Calculated properties

Task: estimate the transition-state theory on r2SCAN+rVV10 with PBEsol's prefactor result for Ag/Mo(100) (single adatom) (remark: this method missed its lab check on barriers; the slab's magnetism may be an artefact).
Answer: rate per path of hopping in the easiest direction (25 °C) 42000 s⁻¹, rate per path of hopping in the easiest direction (100 °C) 1.4e+06 s⁻¹, rate per path of hopping in the easiest direction (250 °C) 7.8e+07 s⁻¹ and rate per path of hopping in the easiest direction (400 °C) 7.2e+08 s⁻¹

Task: estimate the optB88-vdW//rev-vdW-DF2 result for the unimolecular surface step Rh(hfac)* → Rh(CF3C(O)CC(CF3)O)* + H* on Rh(100) (hfac: hexafluoroacetylacetonate) (remark: the same calculation in rev-vdW-DF2 missed its lab check; a bond is so stretched that an adsorbate may be little more than its pieces; the barrier may be far too high, as the path may not begin at the reactant's lowest pose).
Answer: activation barrier from the adsorbed reactant 0.93 eV

Task: estimate the HSE06 result for sodium in an interstitial position (Na_i) in B1 PbSe (with the pure elements as reservoirs) (remark: a lower state may be missing; not checked against measurements).
Answer: formation energy with Fermi level in mid gap -0.12 eV, most stable charge with Fermi level in mid gap 1 e and formation energy with Fermi level at valence band top (charge +1) -0.48 eV

Q: What does HSE06 on r2SCAN geometries give for a Zn atom (bonded to 4 O; 3.68 Å from the defect) at an O vacancy (charge 0; the missing O was bonded to 2 Ga and 1 Zn; nearest metals Zn at 1.6 Å, Ga at 1.7 Å, Ga at 2.3 Å, Ga at 2.8 Å and Zn at 3.7 Å) in amorphous InGaZnO_x (In/Ga/Zn molar ratio 1/2/1) (remark: such values missed their lab check; a learned potential made the glass)?
A: The quadrupole coupling C_Q of ⁶⁷Zn is -28.8 MHz.

Q: What does r2SCAN on HSE06 geometries give for tin-site nickel (NiSn) in cassiterite (SnO2) (charge +1, spin 1/2, about C2v symmetry, nucleus: Ni with 6 O at 1.85 to 1.93 Å, part of the defect, 1.93 Å from the atom with the most spin) (remark: not checked against measurements)?
A: The quadrupole coupling eQVzz/h of ⁶¹Ni is -3.88 MHz.

Task: estimate the HSE06 result for F on N's site next to a vacancy of N in BN (F-43m) (in the lowest form on its migration path) (remark: the pair may not be bound; a rival form or path lies close; not checked against measurements).
Answer: lowest principal value of the elastic dipole (positive if it expands the crystal) (charge +3, Fermi level at the valence band top) 8.6 eV, middle principal value of the elastic dipole (positive if it expands the crystal) (charge +3, Fermi level at the valence band top) 9.4 eV and highest principal value of the elastic dipole (positive if it expands the crystal) (charge +3, Fermi level at the valence band top) 10.0 eV

Task: estimate the r2SCAN molecular dynamics result for the recoil ejection of Hf from the surface of monoclinic HfO2(-111), starting from the bare surface, with 2 Cl put in place of O at 3.1 per nm² (kick along the outward normal to the Hf atom, which has 4 Hf-O and 2 Hf-Cl bonds to the surface and lies 2.33 Å below the highest atom, 1.31 nm² cell at 0 K) (remark: not checked against measurements; may be off, as the trajectory didn't conserve energy well; it probably has to squeeze past another atom).
Answer: threshold recoil energy (at which the Hf leaves as HfCl2O) 21.6 eV

Q: What does PBEsol give for Al3Ni (No. 62) (cementite-type structure, axes c < a < b, in shear on (010) along [001], other stresses relaxed) (remark: the same calculation in r2SCAN missed its lab check)?
A: The ideal shear strength (first peak of the true stress) is 9.14 GPa.

Task: estimate the PBEsol (partly with r2SCAN force constants) + T-matrix and Boltzmann transport result for a substitutional rhodium dopant (RhSi) in Si (neutral, 1 unpaired electron, 1e20 defects/cm³) (remark: the same calculation in r2SCAN missed its lab check; leaves out scattering by the defect's spin or reorientation; rough, as its electronic state depends on the k-points).
Answer: lattice thermal conductivity at 200 K 58.9 W/(m K), lattice thermal conductivity at 400 K 35.9 W/(m K) and lattice thermal conductivity at 600 K 26.4 W/(m K)

Q: What does HSE06 give for a vacant Si site near the interface of SiO2 on 4H-SiC(1-100) (5.6 Å into the 4H-SiC from interface 2, at a site bonded to 4 C) (remark: one site in one model; a metastable level; the defect moves or rebonds away from this site; this method missed its lab check; includes rebonding)?
A: The vertical level above valence band of 4H-SiC (charge 0 to -1) is 3.02 eV, the relaxation energy after the vertical transition (charge 0 to -1) is 0.96 eV, the vertical level above valence band of 4H-SiC (charge -1 to 0) is 1.07 eV, the relaxation energy after the vertical transition (charge -1 to 0) is 0.99 eV and the mass-weighted displacement ΔQ between the charge states (0/-1) is 9.5 amu^½ Å.

Task: estimate the r²SCAN result for interstitial N near the interface of SiO2 on Si3N4 (1.2 Å into the amorphous SiO2 from interface 1, bonded to 1 N at charge +3, bonded to 3 Si at charge -3) (remark: one site in one model; a metastable level in HSE06; includes a wider rearrangement of the stack; the defect moves or rebonds away from this site; its depth differs with its charge; the same calculation in HSE06 missed its lab check).
Answer: transition level above valence band of amorphous Si3N4 (-1/-2) 2.71 eV

Task: estimate the transition-state theory with Eckart tunneling on PW6B95-D3(BJ)//ωB97X-D3(BJ) result for the gas-phase abstraction Ti(N(CH3)2)2Cl2 + CH3 → Ti(CH3NCH2)(N(CH3)2)Cl2 + CH4 (remark: not checked against measurements).
Answer: log10 of the rate constant in cm³ molecule⁻¹ s⁻¹ (100 °C, high-pressure limit) -16.0, log10 of the rate constant in cm³ molecule⁻¹ s⁻¹ (200 °C, high-pressure limit) -15.5, log10 of the rate constant in cm³ molecule⁻¹ s⁻¹ (300 °C, high-pressure limit) -15.1 and log10 of the rate constant in cm³ molecule⁻¹ s⁻¹ (400 °C, high-pressure limit) -14.9

Task: estimate the result of a mean-field microkinetic model on r2SCAN+rVV10//rev-vdW-DF2 (worse than guessing on published processes) for thermal ALD of Ti5Si3 on Si/Ti-terminated Ti5Si3(0001) from Ti(N(CH3)2)2Cl2, then SiH4, then H2 (doses: 10 Pa for 2 s then 100 Pa for 10 s then 100 Pa for 10 s, with 5 s purges) (remark: this model missed its lab check; growth from the precursor alone may be false; the model has no sink for the precursor's carbon, so any that stays limits growth; no growth of Ti5Si3, with solid SiC favoured; that may be false, as this functional puts deposition too far uphill; the precursor alone deposits more if its residues can form a compound).
Answer: net Si growth per cycle (400 °C) 0.00 atoms/nm² and net Ti growth per cycle (400 °C) 0.00 atoms/nm²

Q: What does HSE06 give for oxygen-site nitrogen (NO) in ZrHfO4 (No. 7) (on the O site with 2 Hf + 2 Zr neighbours at a mean 2.19 Å, net spin 1 μB at charge +6 and 0 μB at charge +5) (remark: it has rearranged away from the named sites; one charge is never the lowest (negative U); an unsure charge correction; a lower structure may be missing)?
A: The mass-weighted displacement ΔQ between the charge states (+6/+5) is 3.50 amu^½ Å and the largest displacement of an atom between the charge states (+6/+5) is 0.17 Å.

Task: estimate the r2SCAN on HSE06 geometries result for Ca on Al's site next to interstitial H in α-Al2O3 (R-3c) (charge -1, spin 1/2, about C1 symmetry, nucleus: O with 4 Al at 1.86 to 2.01 Å and 1 H at 2.01 Å, 2.01 Å from the atom with the most spin) (remark: this charge is never the stable one; in a test radical the isotropic part was over 25% off the all-electron value).
Answer: isotropic ¹⁷O hyperfine coupling a -45.6 MHz and axial ¹⁷O hyperfine coupling b (A∥ = a + 2b) -10.3 MHz

Task: estimate the DLPNO-CCSD(T)/CBS//B3LYP-D4 plus ωB97M-V/SMD solvation with no outer waters result for the complex formation step Ge(H2O)4²⁺ + F⁻ ⇄ GeF(H2O)2⁺ + 2 H2O in aqueous medium (remark: the same calculation in ωB97M-V/SMD missed its lab check; the method's mean absolute error on like measurements is 9.5 log units).
Answer: log10 of the binding constant at 25 °C 30.5

Q: What does HISS give for a defect pair of carbon-site boron and silicon-site magnesium (BC–MgSi) in 4H-SiC (No. 186) (on the quasi-cubic site of C and the quasi-cubic site of Si, net spin 1 μB at charge +2 and 2 μB at charge +1) (remark: it has rearranged away from the named sites; one charge is never the lowest (negative U); the same atoms are lower as another defect; this method missed its lab check)?
A: The transition level above valence band (+2/+1) is 1.75 eV and the transition level below conduction band (+2/+1) is 1.93 eV.

Q: What does optB86b-vdW give for a 6-layer stack of WS2 in AbA BcB CaC BcB CaC BcB stacking (sites lettered from the bottom, anions in capitals) (remark: not checked against measurements)?
A: The mean electrostatic potential at layer 2's atoms minus layer 1's (from the bottom) is -49.6 mV, the mean electrostatic potential at layer 3's atoms minus layer 2's (from the bottom) is -56.7 mV, the mean electrostatic potential at layer 4's atoms minus layer 3's (from the bottom) is 56.4 mV, the mean electrostatic potential at layer 5's atoms minus layer 4's (from the bottom) is -56.5 mV and the mean electrostatic potential at layer 6's atoms minus layer 5's (from the bottom) is 48.9 mV.

Q: What does r2SCAN ΔSCF on r2SCAN+rVV10 geometries give for an O atom (in C5H7O2; bonded to C, and to Zn of the surface; accepting an H bond from O) of reacted acetylacetone (enol) (split into C5H7O2 (on Zn) and H (on O)) on fluorinated wurtzite ZnO(10-10), with 11.9 F per nm² (coverage 0.75 per nm²) (remark: its lab check passed, but had no case like this; the surface is metastable, as it has a lower form; other products may be lower)?
A: The core-level O 1s binding energy (from the vacuum level of the adsorbate-free surface, calibrated to one measured line) is 537.99 eV, the core-level O 1s binding-energy shift (relative to the substrate's own line) is 0.81 eV, the initial-state part of the O 1s shift (relative to the substrate's own line) is -0.19 eV and the final-state (screening) part of the O 1s shift (relative to the substrate's own line) is 1.00 eV.

Q: What does r2SCAN+rVV10 give for a bilayer of α-In2Se3-type Al2Te3 (fourfold side down) on α-In2Se3-type Al2Te3 (fourfold side up) midway between AcBbA BaAcB and AcBbA CbBaC stacking (sites lettered from the bottom, anions in capitals) (remark: not checked against measurements)?
A: The energy relative to AcBbA BaAcB stacking is 16.05 meV per unit cell and the interlayer spacing between the facing atomic planes is 3.752 Å.

Task: estimate the r2SCAN ΔSCF on r2SCAN+rVV10 geometries result for an N atom (in C8H27HfN4; bonded to 2 C and Hf) of reacted Hf(NMe2)4 (turned into C8H27HfN4 (with H3 from the slab, on O)) on TiN(111) with a complete O monolayer at the would-be N positions and 1/3 ML of H bound to O (coverage 0.62 per nm²) (remark: not checked against measurements; an idealized termination; other products may be lower).
Answer: initial-state part of the N 1s shift (relative to N bonded to 2 C and Hf in gaseous Hf(NMe2)4, after adding the adsorbate-free surface's work function) 1.57 eV

Q: What does r2SCAN ΔSCF on r2SCAN+rVV10 geometries give for a C atom (in C2H5Ga; bonded to 2 H, C and Ga) of reacted GaEt3 (split into C2H5Ga (on N) and 2 × C2H5 (on Si)) on pristine β-Si3N4(0001) (coverage 0.67 per nm²) (remark: not checked against measurements; the surface is metastable, as it has a lower form; other products may be lower)?
A: The core-level C 1s binding-energy shift (relative to C bonded to 2 H, C and Ga in gaseous GaEt3) is 0.06 eV, the initial-state part of the C 1s shift (relative to C bonded to 2 H, C and Ga in gaseous GaEt3) is 1.28 eV and the final-state (screening) part of the C 1s shift (relative to C bonded to 2 H, C and Ga in gaseous GaEt3) is -1.22 eV.

Task: estimate the PBEsol result for Zr-site co-substituted SrZrO3 perovskite (1 Sc + 1 Ta, 8-f.u. cell) (lowest arrangement found, stress-free, space group P-1, pseudocubic axes a ≤ b ≤ c) (remark: the same calculation in r2SCAN+rVV10 missed its lab check; its force constants are noisier than usual).
Answer: soft-mode frequency along a 117 cm-1, soft-mode frequency along b 139 cm-1, soft-mode frequency along c 153 cm-1, soft-mode share of the ionic permittivity along a 0.13, soft-mode share of the ionic permittivity along b 0.09 and soft-mode share of the ionic permittivity along c 0.18

Q: What does HSE06 ΔSCF on r2SCAN geometries give for an O atom (neighbours In at 2.08 Å (which has 4 O), In at 2.10 Å (5 O), In at 2.17 Å (6 O); 2.49 Å from the defect) at interstitial H (charge -1; as H on metal; nearest metals In at 1.8 Å, In at 1.9 Å, In at 2.1 Å, Zn at 3.1 Å and In at 3.4 Å) in amorphous indium zinc oxide with an atomic In:Zn ratio of 5:1 (remark: not checked against measurements; a learned potential made the glass; the structure isn't a minimum in HSE06; usually not the lowest form at this charge; without the cell's charged background, about 0.2 eV higher per unit of positive charge)?
A: The core-level O 1s binding-energy shift (relative to its element's mean in the defect-free film) is -0.64 eV.